With DFT-r2SCAN, we obtain for a K2GeAs2(110) slab (Ibam, no. 72) a surface energy σ of 0.26 J/m2.
Calculations on TlF3 (Pnma, no. 62) with DFT-HSE06 yield a theoretical electronic band gap of 3.31 eV.
Calculations on GaCo10B3 (Fm-3m, no. 225) with DFT-r2SCAN yield a volume of 9.9 Å³/atom.
With DFT-r2SCAN, we obtain for Pt3Ca2O8 (R-3m, no. 166) a high-frequency dielectric constant ε_∞ (r2SCAN) of 5.20.
Calculations on Bi25O38 (P1) with r2SCAN+rVV10 yield a theoretical electronic band gap of 0.78 eV.
Calculations on Al6Cu6Y (Immm, no. 71) with r2SCAN, from the Fermi surface yield a ⟨ħω_p⟩ of 5.39 eV.
With DFT-r2SCAN, we obtain for Pd12PbBi3 (Pmm2) a net magnetic moment μ of 0.00 μB per atom.
Calculations on VTa2Zn2O8 (C2/c, no. 15) with DFT-HSE06 yield a formation energy from the elements of -2.47 eV per atom.
With DFT-r2SCAN, we obtain for a BiPbPd2(110) slab (Cm, no. 8) a surface energy σ of 0.61 J/m2.
With DFT-r2SCAN, we obtain for CsBeAsO4 (Pna21) a formation energy from the elements of -2.10 eV per atom.
With the study of doping limits (r2SCAN, against HSE06's band edges), we obtain for ZnCN2 (I-42d, no. 122) an E_CBM − E_pin for n-type doping of 0.80 eV and a p-type Fermi level limit above E_v of 1.21 eV.
With DFT-r2SCAN, we obtain for AgRbO2 (Cmcm, no. 63) a net magnetic moment μ of 0.00 μB per atom.
Calculations on a neutral Si monovacancy in CdAg2SiTe4 (I-4, no. 82) with r2SCAN+rVV10 yield a change in total supercell magnetisation on introducing a vacancy of 0.00 μ_B.
With r2SCAN+rVV10, we obtain for WUC2 (Pnma, no. 62) a volume of 12.6 Å³/atom.
With DFT-r2SCAN, we obtain for V7Ti4CuO28 (P1, no. 1) a rigidity modulus of 29 GPa and a tensile modulus of 72 GPa.
Calculations on Nb5S2 (I4/mmm, no. 139) with DFT-r2SCAN yield a volume of 17.5 Å³/atom.